DFT results

a Cd/GaP(001) stack was studied in r2SCAN with HSE06 band edges (remark: this method failed a lab check: a barrier's change between two contacts on one III–V crystal; this method failed a lab check: a barrier's change between two nitrides or other such compounds on Si or Ge), where its electron barrier equals 1.49 eV and its hole barrier equals 0.745 eV.
Pm-3n Nb3Ge(100) on P63mc BeO(10-10) was studied in r2SCAN+rVV10 with HSE06 band edges (remark: this method failed a lab check: a barrier's change between two metals on one substrate), where its electron barrier equals 4.84 eV and its hole barrier equals 4.76 eV.
Within r2SCAN+rVV10 with HSE06 band edges, Fm-3m Cu(100) on I41/a SrWO4(001) (remark: this method failed a lab check: a barrier's change between two metals on one substrate) is found to have an electron barrier of 1.16 eV and a hole barrier of 4.78 eV.
Within r2SCAN+rVV10 with HSE06 band edges, monolayer PtSe2 on ZrSiTe (remark: this method failed a lab check: a barrier's change between two contacts, against spectra) is found to have an electron barrier of 0.941 eV and a hole barrier of 0.800 eV.
Within r2SCAN+rVV10 with HSE06 band edges, Pmmn Ag3Sn(001) on P42/mnm TiO2(100) (remark: this method failed a lab check: a barrier's change between two metals on one substrate) is found to have an electron barrier of 0.461 eV and a hole barrier of 2.91 eV.
a rhombohedral NiS(11-20) contact on rhombohedral CuAlO2(01-12) was studied in r2SCAN+rVV10 with HSE06 band edges (remark: this method failed a lab check: a barrier's change between two metals on one substrate), where its electron barrier equals 2.35 eV and its hole barrier equals 1.15 eV.
a MAX-phase Zr2InN(0001) contact on zinc-blende BN(110) was studied in r2SCAN+rVV10 with HSE06 band edges (remark: this method failed a lab check: a barrier's change between two metals on one substrate), where its electron barrier equals 2.98 eV and its hole barrier equals 2.81 eV.
Pm-3n Nb3Pt(110) on Pna21 MgSiN2(010), fit 2 was studied in r2SCAN+rVV10 with HSE06 band edges (remark: this method failed a lab check: a barrier's change between two metals on one substrate), where its electron barrier equals 2.45 eV and its hole barrier equals 3.13 eV.
the graphite–1L-MoTe2 interface was studied in r2SCAN+rVV10 with HSE06 band edges (remark: this method failed a lab check: a barrier's change between two contacts, against spectra), where its electron barrier equals 0.882 eV and its hole barrier equals 0.494 eV.
When Ag on ZnS is measured, the Schottky barrier for electrons is 1.65 eV (300 K, n-type). Within r2SCAN+rVV10 with HSE06 band edges, a 3C-Ag(111) contact on cubic ZnS(110), coincidence cell 3 (remark: this method failed a lab check: a barrier's change between two metals on one substrate) is found to have an electron barrier of 1.51 eV and a hole barrier of 1.89 eV.
a Sc5Si3/SiGe(110) stack was studied in r2SCAN with HSE06 band edges, where its electron barrier equals 0.592 eV and its hole barrier equals 0.442 eV.
the TiN(100)–1L-GeS interface was studied in r2SCAN+rVV10 with HSE06 band edges (remark: this method failed a lab check: a barrier's change between two contacts, against spectra), where its electron barrier equals 0.323 eV and its hole barrier equals 2.08 eV.
an orthorhombic Ni2Si(001) contact on cubic CuI(100), coincidence cell 2 was studied in r2SCAN+rVV10 with HSE06 band edges (remark: this method failed a lab check: a barrier's change between two metals on one substrate), where its electron barrier equals 1.73 eV and its hole barrier equals 0.824 eV.
Measurements on Al on HfO2 find a Schottky barrier for electrons of 2.3 eV (film, Al/HfO2/SiO2/Si stack, internal photoemission). Within r2SCAN+rVV10 with HSE06 band edges, Fm-3m Al(100) on P42/nmc HfO2(001) (remark: this method failed a lab check: a barrier's change between two metals on one substrate) is found to have an electron barrier of 1.26 eV and a hole barrier of 5.04 eV.
an orthorhombic SrSn(010) contact on cubic SrO(100) was studied in r2SCAN+rVV10 with HSE06 band edges (remark: this method failed a lab check: a barrier's change between two metals on one substrate), where its electron barrier equals 0.807 eV and its hole barrier equals 3.97 eV.
a C49-TiSi2/BeTe(001) stack was studied in r2SCAN with HSE06 band edges (remark: this method failed a lab check: a barrier's change between two contacts on one III–V crystal; this method failed a lab check: a barrier's change between two nitrides or other such compounds on Si or Ge), where its electron barrier equals 1.53 eV and its hole barrier equals 0.882 eV.